First-principles data

OSG network (SiCOH) of composition Si27C18O45H54 with 1.5 silicon atoms per CH3 group, reaction Si-CH3 + HCl → Si-Cl + CH4 of one molecule with one Si-CH3 bond, for one representative 1.84 Å Si–C bond, attacked Si coordinated by 3 O and 1 C, leaving C by 3 H and 1 Si, at 111°, 111° and 111° to the breaking bond by r²SCAN on r²SCAN+rVV10 geometries (remark: not checked against measurements; the glass is a bond-switching model) → initial-state energy (molecule next to the bond) referenced to the free gas and the bare glass -0.02 eV
Si(nPr)(OMe)3 adsorbed on amorphous HfO2 with 6.7 OH per nm², non-dissociative adsorption, θ = 0.42 nm⁻² by r²SCAN+rVV10 (remark: not checked against measurements; one small patch, and a learned potential made the glass) → adsorption energy (negative if bound) -1.53 eV
MoCl4 adsorbed on the Mo/N-terminated (001) surface of β-Mo2N by optB88-vdW//rev-vdW-DF2 (remark: the same calculation in rev-vdW-DF2 missed its lab check) → adsorption energy E_ads (negative = bound) -6.00 eV, ΔEf (vs. Mo(s), HCl(g), H2(g)) -6.80 eV
ceria (CeO2) (Fm-3m), Mo on Ce's site by DD-RSH-CAM → shortest Mo–O bond length, q = +2 1.77 Å, off-center displacement of Mo (charge state +2) 0.00 Å, shortest Mo–O bond length, q = 0 1.98 Å, off-center displacement of Mo (charge state 0) 0.09 Å
gas-phase dissociative electron attachment e⁻ + SiMe3Br → SiMe3 + Br⁻ by ωB97M-V//ωB97X-D3(BJ) (remark: not checked against measurements) → thermochemical threshold at 0 K 1.12 eV
ZB GaN containing 6.25% zinc and 2.08% molybdenum (cation basis), zero stress, one Ga44Zn3MoN48 special quasirandom structure (SQS) by HSE06 on r²SCAN+rVV10 geometries (remark: not checked against measurements) → valence band edge relative to the wurtzite VBM, with levels aligned at the anions -0.11 eV, ΔEc relative to wurtzite (anion-aligned) 0.23 eV
IrO3 adsorbed on Ir(111) by rev-vdW-DF2 → ΔZPE of adsorption 0.04 eV, total net Bader charge summed over the adsorbate atoms -0.67 e, ΔΦ upon adsorption (1 adsorbate per 1.03 nm²) 0.20 eV, highest harmonic vibrational frequency of the adsorbate 911 cm⁻¹
a Si vacancy near the interface of SiO2 on Si(110), 1.0 Å into the Si from interface 1, at a site bonded to 1 O + 3 Si, Fermi level at the VBM of Si, against Si by HISS (remark: one site in one model; includes a wider rearrangement of the stack; not converged with the cell's size; not checked against measurements) → E_form(q = +2) 2.05 eV